Calculations on a neutral Na-site vacancy (site 2 of 2) in Bi1 La1 Na2 Te4 in P2/m (32-atom simulation cell, with respect to the elemental phases) with GGA-PBEsol yield a defect formation energy of 2.84 eV.
With PET-OMat-S (machine-learned potential), we obtain for neutral H at an interstitial site in Ge1 W3 in Pm3̄n (32-atom supercell, W-rich conditions) a defect formation energy of 1.12 eV.